{"compound": "Mg₂Rh₂Ge", "space_group": "C2/m", "method": "HSE12s", "electronic density of states near the Fermi level (within about 0.4 eV) [states/eV per atom]": 0.336}
{"compound": "YScS₂", "space_group": "Cm", "method": "DFT (LDA)", "electronic density of states near the Fermi level (within about 0.4 eV) [states/eV per atom]": 0.377}